Simulation summary

According to rev-vdW-DF2//r²SCAN+rVV10, the reaction Al* + 3 F* + iPrOH(g) → Al vacancy + AlF2(OiPr)(g) + HF(g) at a top Al atom (originally bonded to 6 F) on (01-12) surface of α-AlF3 at its hexacoordinate site (1.92 nm² supercell) (remark: r2SCAN+rVV10 missed its lab check on which materials etch) has a ΔE_rxn per atom removed (overall reaction) of 5.26 eV. According to HSE06-D3(BJ)//r²SCAN+rVV10, the reaction Zr* + 4 F* + 2 SiH4(g) → Zr vacancy + ZrH2F2(g) + 2 SiH3F(g) at a top Zr atom (originally bonded to 6 F) on non-crystalline ZrF4 (1.39 nm² supercell) (remark: r2SCAN+rVV10 missed its lab check on which materials etch; one site of one small amorphous model) has a ΔE_rxn per atom removed (overall reaction) of 4.99 eV. At the rev-vdW-DF2//r²SCAN+rVV10 level, the etch reaction SnF4(s) + 4 CH3OH(g) → Sn(OCH3)4(g) + 4 HF(g) of SnF4 bulk in I4/mmm (remark: only r2SCAN+rVV10 has a lab check's verdict) shows a ΔE_rxn per atom removed (overall reaction) of 2.57 eV. At the rev-vdW-DF2//r²SCAN+rVV10 level, the reaction Zr* + 4 F* + CH3SH(g) → Zr vacancy + ZrF3(SCH3)(g) + HF(g) at a top Zr atom (originally bonded to 6 F; already out on the surface, 6.4 Å from its lattice site) on F-terminated m-ZrO2(-111) (18.0 F nm⁻²) (on a reconstructed surface, cell area 1.33 nm²) (remark: r2SCAN+rVV10 missed its lab check on which materials etch; the surface has many rebuilt forms, and lower ones may exist; the surface is metastable, as it has a lower form) shows a ΔE_rxn per atom removed (overall reaction) of 2.96 eV. At the HSE06-D3(BJ)//r²SCAN+rVV10 level, the reaction Zn* + 2 F* + PEt3(g) → Zn vacancy + ZnF2(PEt3)(g) at a top Zn atom (originally bonded to 5 F) on (110) facet of ZnF2 (1.65 nm² supercell) (remark: not checked against measurements) shows a ΔE_rxn per atom removed (overall reaction) of 2.36 eV. According to ωB97M-V//r²SCAN+rVV10, the etch reaction NiF2(s) + 2 HBr(g) → NiBr2(g) + 2 HF(g) of NiF2 bulk in P42/mnm (remark: only r2SCAN+rVV10 has a lab check's verdict) has a ΔE_rxn per atom removed (overall reaction) of 2.12 eV. According to r²SCAN+rVV10, the etch reaction LaCl3(s) + C2H6(g) → LaCl2(C2H5)(g) + HCl(g) of bulk LaCl3 in P63/m has a ΔE_rxn per atom removed (overall reaction) of 6.10 eV. According to RPBE//r²SCAN+rVV10, the reaction Ga* + 3 F* + Hdmae(g) → Ga vacancy + GaF2(dmae)(g) + HF(g) (dmae = 2-dimethylaminoethoxide) at a top Ga atom (originally bonded to 5 F) on GaF3(01-12) (5-fold-coordinated site) (2.01 nm² supercell) (remark: r2SCAN+rVV10 missed its lab check on which materials etch) has a ΔE_rxn per atom removed (overall reaction) of 1.64 eV.